{"compound": "baddeleyite-type hafnium dioxide", "system": "Sn_{Hf}-Y_{Hf} pair, charge +1, spin 1, about C1 symmetry, nucleus: O with 2 Hf at 2.11 to 2.20 Å and 1 Y at 2.25 Å, with the most spin", "method": "PBEsol on HSE06 geometries", "isotropic ¹⁷O hyperfine coupling a [MHz]": -7.96, "axial ¹⁷O hyperfine coupling b (A∥ = a + 2b) [MHz]": -32.9, "quadrupole coupling eQVzz/h of ¹⁷O [MHz]": -7.19, "net spin on the atom (in its Voronoi cell) [electrons]": 0.453}